Simulation summary

vacuum-separated Hf0.5Zr0.5O2 (100) slab containing 6 cation planes and constructed from the non-centrosymmetric orthorhombic structure (space group Pca2_1), polar axis c, Hf and Zr in alternate planes, 1×2 cell, bare, doped with 2 Sc for Hf and 1 O vacancy per 51 Å² cell, dopants in the second cation layer at the face with the lower vacuum level before doping / LDA on r2SCAN+rVV10 geometries (remark: the same calculation in r2SCAN+rVV10 missed its lab check; the doped film is only metastable; the doped film is only metastable with the dopants in the middle; includes a rearrangement of a face with the dopants in the middle) / dopant segregation energy referenced to the mid-film site, negative when segregation is favored -0.096 eV per Sc
clean Cu(111) surface after addition of 6.1 H/nm², recoil ejection of CuH from the surface, kick along the outward normal to the group CuH as a whole with ligands that it shared with its neighbours, which has 9 Cu-Cu, 1 Cu-H and 2 H-Cu bonds to the surface and whose Cu lies 0.94 Å below the highest atom, 0.66 nm² cell at 0 K, one trajectory after a recoil of 5.365 eV, the departing fragment being the kicked atoms with any ligands that hung on them, less any that have broken away / r2SCAN molecular dynamics / Δz(t = 134.82 fs) of the outgoing fragment 3.53 Å / Δz(t = 178.82 fs) of the outgoing fragment 4.00 Å
α-Al2O3 (R-3c), interstitial Mo, net spin 1 μB at charge +1 and 0 μB at charge 0 / HSE06 (remark: such values missed their lab check) / ΔE_rel at q = +1, initial geometry q = 0 1.11 eV / Huang–Rhys S of the final charge state +1 after a vertical transition at the geometry of charge state 0 13 / effective phonon energy ħΩ in charge state +1, along the +1/0 configuration coordinate 80 meV / ΔE_rel at q = 0, initial geometry q = +1 1.10 eV / Huang–Rhys S of the final charge state 0 after a vertical transition at the geometry of charge state +1 13 / effective phonon energy ħΩ in charge state 0, along the +1/0 configuration coordinate 79 meV
metallic rhodium (Fm-3m), random substitution of rhodium by zinc, 5.8 per 100 lattice sites / PBEsol / RMS atomic displacement from lattice sites 0.01 Å / max. principal strain vs. ideal crystal of equal volume, any cell, ±2 % points 0.1 %
clean AlN(10-10) slab, surface Al atom (bonded to H and 3 N; level with the adsorbate-free surface's top heavy atom) beside intact adsorbed SiHCl3, coverage 1.08 per nm² / r2SCAN ΔSCF on r2SCAN+rVV10 geometries (remark: its lab check passed, but had no case like this; partly dissociated, with a bond stretched by over 18%; its calibration, in a metal, may not carry over; at best metastable, as a reacted form is lower) / Al 2p3/2 binding energy (referenced to the vacuum level of the adsorbate-free surface, calibrated to one measured line) 78.72 eV
β-Si3N4(0001) with 6.0 Si-H and 6.0 NH per nm², etch step (*N)2(*NH)SiH + H2O(g) → (*N)2(*NH)Si(OH) + H2(g) (H2O replacing H), 1.50 nm² cell / HSE06-D3(BJ)//r2SCAN+rVV10 with a ωB97M-V cluster correction (remark: not checked against measurements) / initial-state adsorption energy Ead (negative for binding) -0.37 eV / ΔE (separated reactants → separated products) -1.02 eV / energy change on forming the adsorbed products from the separated reactants -1.09 eV / desorption energy of the gas-phase product 0.07 eV
amorphous SiO2 surface bearing 4.1 OH per square nanometer, etch step (*O)2SiF2 + ClF3(g) → (*O)SiF3 + *OClF2 (ClF3 breaking the Si-O back bond; once the site has reacted with 1 HF), at the Si that starts bonded to F at 1.57, F at 1.58, O at 1.60 and O at 1.61 Å, whose 1.61 Å bond breaks, 1.45 nm² cell / transition-state theory on r2SCAN+rVV10 (remark: this method missed its lab check on barriers; a higher saddle may lie on the way; a lower path may exist; one patch of a glass that a learned potential made; one site of one small amorphous model; the surface is metastable, as it has a lower form) / log₁₀ of the barrier-crossing rate (s⁻¹ per free site) from the gas phase at 250 °C and 1 Torr 0.7 / log₁₀ of the barrier-crossing rate (s⁻¹ per free site) from the gas phase at 600 °C and 1 Torr 0.7 / decadic logarithm of the barrier-crossing rate constant in s⁻¹ from the adsorbed state at 25 °C 1.0 / decadic logarithm of the barrier-crossing rate constant in s⁻¹ from the adsorbed state at 250 °C 5.6 / decadic logarithm of the barrier-crossing rate constant in s⁻¹ from the adsorbed state at 600 °C 8.0
gaseous AlOCl, name: chlorooxoaluminium / binary-encounter-Bethe (BEB) theory on G0W0 levels//ωB97X-D3(BJ) (remark: not checked against measurements) / σ_ion (total, electron impact, 100 eV) 7.71 Å² / σ_ion (total, electron impact, 200 eV) 6.08 Å² / σ_ion (total, electron impact, 500 eV) 3.55 Å² / σ_ion (total, electron impact, 1000 eV) 2.14 Å²
an extra F atom in amorphous Ta4N, mean over cells, without zero-point energy / r2SCAN (remark: not checked against measurements; a most stable site has a host atom moved to another place, and a lower one may have been missed; for H in metallic glasses such barriers are mostly above the measured ones; a learned potential made the glass) / Ea for diffusion 2.16 eV
(111)-oriented polar orthorhombic HfO2 (space group Pca2_1) between short-circuited (0001)-oriented ruthenium electrodes, 6 cation planes thick, hcp Ru strained to fit the film, abrupt single-domain model, polarization counted from cubic fluorite, with 1/2 O added for each outermost cation at its top interface, polarized away from the top interface / TASK on r2SCAN+rVV10 geometries (remark: the same calculation in HSE06 missed its lab check) / EC − EF at the interface that the polarisation points away from 3.27 eV / electron barrier Φe at the interface with positive bound polarization charge 2.86 eV / Φp (P pointing away from the interface) 2.52 eV / p-type SBH (polarization into the interface) 2.93 eV
reaction MoO2(acac)2* → MoO2(CH3C(O)CHC(CH2)O)(acac)* + H* on Mo(111), acac: acetylacetonate / optB88-vdW//rev-vdW-DF2 (remark: the same calculation in rev-vdW-DF2 missed its lab check) / intrinsic activation energy of the surface step, from the adsorbed reactant 0.34 eV / ETS − E(gas-phase reactant) -6.53 eV
wurtzite gallium(III) nitride (P63mc), iron at the gallium position adjacent to zinc at the gallium position, charge 0, spin 2, about C1 symmetry, nucleus: Zn with 4 N at 1.99 to 2.13 Å, part of the defect, 3.19 Å from the atom with the most spin / r2SCAN on HSE06 geometries (remark: the isotropic part lacks core polarization) / isotropic hyperfine coupling constant of ⁶⁷Zn 4.87 MHz / Zn-67 anisotropic HFCC A_dip (A∥ = A_iso + 2A_dip) -0.12 MHz
hexagonal lanthanum(III) oxide (P-3m1), chromium at the lanthanum position, net spin 1 μB at charge +2 and 2 μB at charge +1 / HISS / ΔQ (+2/+1) 2.74 amu^½ Å / largest shift in atomic position between the relaxed +2 and +1 charge states 0.17 Å
surface step Co(CH2CHCH2)(CO)3(ads) → Co(CH2CHCH2)(CO)2(ads) + CO(ads) on Co/Si-terminated CoSi(100) with a preadsorbed CH3 coverage of 5.1 nm⁻², 1.56 nm² cell / harmonic transition-state theory on r2SCAN+rVV10//rev-vdW-DF2 (remark: the same calculation in rev-vdW-DF2 missed its lab check on clean surfaces' barriers; the slab's lower magnetic state isn't used; may be too fast, as any rise to the separated fragments isn't counted) / log10 of the rate constant of the forward reaction in s⁻¹ at 200 °C 6.3 / log10 of the rate constant of the forward reaction in s⁻¹ at 300 °C 7.5 / log10 of the rate constant of the forward reaction in s⁻¹ at 400 °C 8.4 / log10(reaction probability per collision from the gas) at 300 °C, site blocking by the layer ignored -0.8
zinc-blende boron nitride, sulfur at the nitrogen position adjacent to sulfur at the nitrogen position, in its lowest form at each charge / HSE06 (remark: the pair may not be bound; not checked against measurements) / transition level ε(0/2+) measured from the VBM 5.21 eV / ∂(ε(+2/0) − E_VBM)/∂P 8 meV/GPa / pressure coefficient of the (+2/0) transition level relative to the conduction band, as depth below the CBM -5 meV/GPa
RuTi (Pm-3m), Pd migration by the vacancy mechanism, on Ru's site, paired with a vacancy of Ru, rich limits set by the pure elements or spontaneous vacancies, ignoring other compounds / RPBE on r2SCAN geometries (remark: the same calculation in r2SCAN missed its lab check; an upper bound; diffusion in real samples may be far faster) / diffusion activation energy at the equilibrium vacancy concentration under Ru-rich conditions 6.15 eV / diffusion activation energy at the equilibrium vacancy concentration under Ti-rich conditions 4.67 eV
bare tetragonal SrTiO3(001), SrO-ended, ordered monolayer of the carboxylic acid C13H26O2 (R-COOH → RCOO* + H*, R = dodecyl, H* on a surface anion), 3.3 molecules per nm², 1 per cell / rev-vdW-DF2 / number of gauche defects in the tails 0 per cell / average number of bonds between adsorbate and surface, Nb 4 per molecule / average length of the bonds between the molecule's oxygen and surface strontium 2.68 Å
migration of the Si atom deeper into Pt at its (111) surface, 2.1 Si atoms/nm², from its most stable site on the surface to that up to 2.15 Å deep / BEEF-vdW on rescaled rev-vdW-DF2 geometries (remark: not checked against measurements; a lower route may have been missed; the saddle leads to a state with a displaced host atom) / overall ΔE‡ (no ZPE correction) 0.69 eV
reaction Ru(chd)(CO)3* → Ru(cyclo[CH2CHCHCHCHCH])(CO)3* + H* on Ru(10-15), chd: 1,3-cyclohexadiene / r2SCAN+rVV10//rev-vdW-DF2 (remark: the same calculation in rev-vdW-DF2 missed its lab check; the barrier may be far too high, as the path may not begin at the reactant's lowest pose; it probably has a faster way to split) / intrinsic activation energy of the surface step, from the adsorbed reactant 1.12 eV
unmodified nickel (111), ordered monolayer of the carboxylic acid C12H24O3 (R-COOH → RCOO* + ½ H2, R = 11-hydroxyundecyl), 3.85 molecules per nm², 1 per cell / r2SCAN+rVV10 on rev-vdW-DF2 geometries (remark: this kind of calculation missed its lab check; such changes were mostly too negative) / work function shift ΔΦ on coating -0.72 eV
cubic scandium(III) oxide (Ia-3), oxygen vacancy defect adjacent to a hydrogen interstitial defect, charge -1 / r2SCAN (remark: such values missed their lab check) / O 1s binding energy shift from the defect-free crystal in the initial-state approximation, for one atom 3.6 Å from the defect centre (lower value of 2 site types at this distance) -0.21 eV / initial-state ΔEB(O 1s) w.r.t. perfect crystal (one atom at r = 3.6 Å from defect center, higher-valued of 2 site types at this r) -0.13 eV
As on Ga's site in free-standing monolayer GaSe / rev-vdW-DF2 (remark: such values missed their lab check) / transition level ε(−/0) measured from the VBM 1.86 eV / transition level ε(−/0) measured down from the CBM 0.00 eV / ε(0/-1) vs. vacuum -4.15 eV
2L GaTe with parallel GaSe-type layers, sliding AbbA BccB → AbbA CaaC, sites lettered from the bottom, anions in capitals / LDA (remark: not checked against measurements) / in-plane lattice constant held at the single-layer value 4.012 Å / Δ(V_vac,top − V_vac,bottom) 121.1 mV / 2D switchable OOP polarization (half the absolute change in dipole moment per area) 0.536 pC/m / interlayer slip barrier 22.21 meV per unit cell / activation energy per unit area for layer sliding 1.593 meV/Å^2 / critical shear stress for interlayer sliding 351 MPa
otherwise bare AlAs(110), reaction PHC(CH3)3* → PH* + H* + CH2C(CH3)2(g) (β-hydride elimination; the group's β H atom goes to a surface As atom that is bonded to its site) at two bonded surface atoms (Al-PHC(CH3)3 and As-H), 1.36 nm² cell / HSE06-D3(BJ)//r2SCAN+rVV10 (remark: not checked against measurements) / reaction energy to the separated products 3.01 eV